Computed values

| Crystal | Case | Functional | Remark | Result |
|---|---|---|---|---|
| non-crystalline In-Ga oxide of metal composition In:Ga = 1:2 | O atom (bonded to 3 Ga; 3.39 Å from the defect) at interstitial H (charge +1; as a hydroxyl; nearest metals Ga at 2.4 Å, Ga at 2.5 Å, In at 3.0 Å, Ga at 3.2 Å and Ga at 3.3 Å) | LAK on r2SCAN geometries | such values missed their lab check; a learned potential made the glass; includes a lasting rearrangement of the glass | ¹⁷O quadrupole coupling constant (C_Q) 4.25 MHz |
| non-crystalline Ga-Zn oxide of metal composition Ga:Zn = 2:1 | O atom (bonded to 2 Ga and 2 Zn; 3.68 Å from the defect) at interstitial H (charge -1; as a hydroxyl; nearest metals Ga at 2.3 Å, Zn at 2.4 Å, Ga at 2.5 Å, Ga at 2.5 Å and Zn at 2.7 Å) | r2SCAN | such values missed their lab check; a learned potential made the glass; metals trap two of the electrons; includes a lasting rearrangement of the glass | ¹⁷O quadrupole coupling constant (C_Q) 2.96 MHz; quadrupolar asymmetry parameter η<sub>Q</sub> 0.71 |
| non-crystalline In-Ga oxide of metal composition In:Ga = 2:1 | O atom (bonded to 3 In and 1 Ga; 3.58 Å from the defect) at interstitial H (charge -1; as a hydroxyl; nearest metals Ga at 2.3 Å, In at 2.4 Å, In at 2.5 Å, In at 2.7 Å and In at 2.8 Å) | LAK on r2SCAN geometries | such values missed their lab check; a learned potential made the glass; it may ionize in a larger cell; metals trap two of the electrons, and in HSE06 such forms are almost never as stable as charge +1 | ¹⁷O quadrupole coupling constant (C_Q) 2.84 MHz |
| non-crystalline In-Zn oxide of metal composition In:Zn = 1:5 | O atom (bonded to 4 Zn; 3.15 Å from the defect) at an O vacancy holding two H (charge +2; as one H on metal and a hydroxyl; the missing O was bonded to 2 In and 2 Zn; nearest metals Zn at 1.9 Å, Zn at 1.9 Å, In at 2.6 Å, In at 2.9 Å and Zn at 3.3 Å) | LAK on r2SCAN geometries | such values missed their lab check; a learned potential made the glass; the sign means little, as η is near 1 | ¹⁷O quadrupole coupling constant (C_Q) 2.10 MHz |